{"formula": "an O vacancy with added 2 H near the interface of orthorhombic Hf0.5Zr0.5O2(100) on amorphous Al2O3", "case": "0.0 Å into the amorphous Al2O3 from interface 1", "xc": "HSE06", "remark": "one site in one model; shallow levels aren't counted; the passivant doesn't stay bonded at the defect; a nearby site is lower; a lower state of another sort isn't counted; its depth differs with its charge", "stable charge q for E_F at the VBM of orthorhombic Hf0.5Zr0.5O2 [e]": 4, "stable charge state (E_F at CBM of orthorhombic Hf0.5Zr0.5O2) [e]": -2}